First-principles data

formula & symmetry & system & method & result \\
\hline
Hf6MnOs5 & Immm & (011) surface, no spin & r²SCAN & surface energy per unit area 3.00 J/m² \\
NaTh2(AsO4)3 & Cc & - & r²SCAN & crystal density 5.80 g/cc; formation energy with respect to competing phases -30 meV atom⁻¹; cohesive energy of the solid 5.52 eV per atom \\
In12Sn5Te12 & I-43m & - & r2SCAN+rVV10 & cell volume per atom 36.0 Å^3/atom \\
sodium bismuth sulfide (NaBiS$_2$) & Fdd2 & (010) surface & r²SCAN & surface energy per unit area 0.30 J/m² \\
HfTi$_2$O$_6$ & I4$_1$/amd & - & HSE06 (on a learned potential's structures, which DFT didn't relax again where its forces were small, with any size correction from that potential's own relaxations, and in HSE06's lattice) & copper interstitial migration energy along the most favorable pathway (HSE06) 0.58 eV \\
CdI2-type hafnium disulphide & - & - & an optimally tuned hybrid (PBE-based, with a spin-orbit correction) & computed difference between the minimum direct gap and the fundamental gap with the optimally tuned hybrid functional 0.89 eV \\
Ba$_6$ZnSnO$_2$ & Pmma & (010) surface & r²SCAN & adsorption energy of intact NH$_3$ (r²SCAN) -0.58 eV \\
RbY$_2$Te$_3$ & P6$_3$/mmc & - & r2SCAN+rVV10 & crystal density 5.21 g/cc; formation energy with respect to competing phases 19 meV atom⁻¹; cohesive energy of the solid 4.45 eV per atom; D(E$_F$) 0.33 per eV per atom \\
InGaTe2 & Pnnm & - & HSE & computed smallest valence-to-conduction band separation at the same k-point 1.41 eV; bandgap calculated with spin–orbit coupling (SOC) 1.26 eV; crystal density 5.06 g/cc; formation energy with respect to competing phases 15 meV atom⁻¹ \\
Ba$_2$MgZnAs$_2$F$_2$ & P$\bar{4}$m2 & - & HSE & computed band-gap energy 1.96 eV \\
SrLa$_5$W$_2$O$_{12}$Cl$_5$ & P$\bar{1}$ & - & r2SCAN+rVV10 & net magnetic moment μ 0.00 Bohr magnetons per atom \\
ZnV$_2$O$_4$ & Fd$\bar{3}$m & (100) surface & r²SCAN & adsorption energy of intact NH$_3$ (r²SCAN) -1.29 eV \\
Ti$_4$Ir$_2$Au$_2$Zn & I4/mmm & - & r²SCAN & bulk modulus B$_0$ 169 GPa \\
CsBa$_2$ReO$_6$ & P2$_1$/c & - & r²SCAN & formation energy per atom -2.40 eV per atom \\
PrRuGe$_2$ & Cmcm & - & r²SCAN & crystal density 7.88 g/cc; formation energy with respect to competing phases 75 meV atom⁻¹; D(E$_F$) 0.61 per eV per atom \\
KSn2Sb2 & R-3m & - & r²SCAN & crystal density 5.09 g/cc; formation energy with respect to competing phases 32 meV atom⁻¹; cohesive energy of the solid 2.75 eV per atom; D(E$_F$) 0.43 per eV per atom \\